DFT results

We ran GLLB-SC on monoclinic Zn2AsBr [P2] (remark: doubtful) and found that its mean electron mass is 0.45 electron masses. We ran PET-OMat-S (machine-learned potential) on tetragonal GeSc2Te4 [I-4m2] (at p = 4 GPa) and found that its volume is 27.4 Å³ per atom.